DFT results

## OH-terminated amorphous HfO2 (6.7 OH nm⁻²), reaction Hf(NMe2)4 → HfC8H24N4(H)* (in which the surface's O-H bond parts, with what it took from the surface in brackets; Hf(NMe2)4 = tetrakis(dimethylamido)hafnium) at a full inhibitor layer of benzotriazole (bound by benzotriazole + OH* → C6H4N3* + H2O; 4.2 per nm²), 1.19 nm² periodic slab, gas held at 10 Pa
transition-state theory on ωB97M-V//r2SCAN+rVV10 results
remark: not checked against measurements; one patch of a glass that a learned potential made; the inhibitors move aside, over an unknown barrier; with estimated vibrations
Arrhenius activation energy of the reaction from the adsorbed state at 250 °C: 2.21 eV
log10 k_fwd (k_fwd in s⁻¹, adsorbed reactant) at 250 °C: -11.4
log10 of the reaction probability at 250 °C: -22.1